Simulation summary

Q: What does r2SCAN+rVV10 give for Y$_{4}$Zr$_{3}$O$_{12}$ (No. 2)?
A: The magnetization M is 0.00 μ_B/atom.

Q: What does r2SCAN+rVV10 give for CsHoCdTe$_{3}$ (No. 63) (remark: 4f moments left out)?
A: The magnetization M is 0.00 μ_B/atom.

Q: What does DFT-r2SCAN give for YRu$_{2}$RhB$_{2}$ (No. 65)?
A: The magnetization M is 0.00 μ_B/atom.

Task: estimate the DFT-r2SCAN result for Ru$_{4}$Rh$_{3}$ (No. 164).
Answer: magnetization M 0.00 μ_B/atom

Q: What does DFT-r2SCAN give for Zr$_{7}$OsPd$_{16}$Ga$_{8}$ (No. 225) (remark: the magnetic order is undecided)?
A: The magnetization M is 0.00 μ_B/atom.

Q: What does DFT-r2SCAN give for RbTl$_{3}$(IO$_{3}$)$_{6}$ (No. 2)?
A: The magnetization M is 0.00 μ_B/atom.

Task: estimate the DFT-r2SCAN result for Li$_{3}$SbS$_{4}$ (No. 31).
Answer: magnetization M 0.00 μ_B/atom

Task: estimate the r2SCANh result for Be$_{8}$Cd$_{8}$Si$_{16}$BiAs$_{31}$ (No. 1).
Answer: magnetization M 0.00 μ_B/atom

Q: What does DFT-r2SCAN give for Hg2SeS (P3121)?
A: The magnetization M is 0.00 μ_B/atom.

Task: estimate the HSEsol result for ordered In$_{0.5}$Al$_{0.5}$N (No. 33).
Answer: magnetization M 0.00 μ_B/atom

Q: What does DFT-r2SCAN give for Ca$_{3}$MgGe$_{2}$O$_{8}$ (No. 14)?
A: The magnetization M is 0.00 μ_B/atom.

Task: estimate the DFT-r2SCAN result for Zr$_{3}$O$_{4}$Te$_{2}$ (No. 139).
Answer: magnetization M 0.00 μ_B/atom

Q: What does r2SCAN+rVV10 give for Cr7(PO4)6 (P-1) (remark: the magnetic order is undecided)?
A: The magnetization M is 0.11 μ_B/atom.

Task: estimate the DFT-r2SCAN result for TbRhGe (Pnma) (remark: 4f moments left out).
Answer: magnetization M 0.00 μ_B/atom

Q: What does DFT-r2SCAN give for CaMg$_{4}$Cu$_{2}$ (No. 136)?
A: The magnetization M is 0.00 μ_B/atom.

Task: estimate the r2SCAN+rVV10 result for Zr$_{7}$N$_{8}$ (No. 2).
Answer: magnetization M 0.00 μ_B/atom

Q: What does r2SCAN+rVV10 give for Li$_{2}$ZrI$_{6}$ (No. 162)?
A: The magnetization M is 0.00 μ_B/atom.

Task: estimate the r2SCAN+rVV10 result for U(C$_{2}$O$_{4}$)$_{2}$·2H$_{2}$O (No. 15) (remark: the magnetic order is undecided).
Answer: magnetization M 0.11 μ_B/atom

Q: What does r2SCANh give for BiGa$_{3}$Nb$_{12}$O$_{36}$ (No. 8)?
A: The magnetization M is 0.00 μ_B/atom.

Task: estimate the r2SCAN+U result for LiMnP$_{3}$O$_{9}$ (No. 188).
Answer: magnetization M 0.00 μ_B/atom

Task: estimate the B3LYP result for CuPN$_{2}$ (No. 122).
Answer: magnetization M 0.00 μ_B/atom

Task: estimate the DFT (LDA) result for TiGa$_{2}$ (No. 141).
Answer: magnetization M 0.00 μ_B/atom

Q: What does DFT-r2SCAN give for LaCu2Ga3 (P6/mmm)?
A: The magnetization M is 0.00 μ_B/atom.

Q: What does DFT-r2SCAN give for luzonite-type In$_{0.25}$Ga$_{0.75}$P?
A: The magnetization M is 0.00 μ_B/atom.